Within PBEsol on r²SCAN+rVV10 geometries, a free-standing (111) film of 6 cation layers cut from polar orthorhombic (Pca21) HfO2 (polar axis c, with 1 × (OH⁻ added on the positive face and H⁺ added on the negative face), doped with 2 La for Hf and 1 O vacancy per 45 Å² cell, dopants in the middle layers) (remark: not checked against measurements) is found to have a solution energy (hexagonal La₂O₃ consumed, monoclinic HfO₂ formed) of 0.340 eV per La.